Crystal  Space group  Case  Theory  Remark  Density of states within about 0.4 eV of the Fermi level [states/eV per atom]
Pd9ZnBi2  P4/mmm  -  HSE06  -  0.317
Ti3Ru2  P4/mmm  neutral Ru-on-Ti antisite (site 2 of 4), 40-atom cell  r2SCAN  -  0.532
CaScSb  P4/nmm  neutral native Sb interstitial (Sb(i)), 24 atoms per supercell  r2SCAN  -  0.793
Hf2ZrTiSi8  C222  Al dopant on a Si site (AlSi) (next to 2 Hf, 5 Si, 2 Ti and 1 Zr), 6.25% Al substitution  PBEsol  -  0.388
Ag2ZnAsS4  I-4  Se dopant on an As site (SeAs), 1 of 4 replaced  HSE12  doubtful: the cells may differ in a second way, such as a distortion that only some of them made, so their differences needn't come from the stated change  0.138
Zr6AuAg  Pm-3  Ni dopant on an Ag site (NiAg), 1 of 4 replaced  r2SCAN  -  1.029
CaPd2P2  P2/m  neutral interstitial B atom (B(i)), 30 atoms per supercell  HSE06  -  0.223
HfZrCS  P63mc  -  BEEF-vdW  -  0.227